First-principles data

tetragonal Sr2IrInC (No. 123), 193Ir Mössbauer effect by r2SCAN → δ_IS (Ir, rel. to Ir metal) 1.30 mm/s
LaPd8Al4 (I4/mmm) by r2SCAN → size of the Al NMR quadrupolar coupling C_Q 6.42 MHz, highest-frequency Al NQR line 1.93 MHz
orthorhombic Mg3SeS2 (No. 71) by r2SCAN → selenium electric field gradient (V_zz) -2.17 ×10²¹ V/m², Se quadrupolar asymmetry parameter η_Q 0.40, sulfur electric field gradient (V_zz) 0.44 ×10²¹ V/m², S quadrupolar asymmetry parameter η_Q 0.39, size of the S NMR quadrupolar coupling C_Q 0.746 MHz, highest-frequency S NQR line 0.382 MHz
Ba2SnTe2S2 (P21/m) by r2SCAN+rVV10 → elastic constant C11 48.8 GPa, elastic constant C12 18.8 GPa, elastic constant C13 21.9 GPa, elastic constant C22 55.5 GPa, elastic constant C23 15.7 GPa, elastic constant C33 58.4 GPa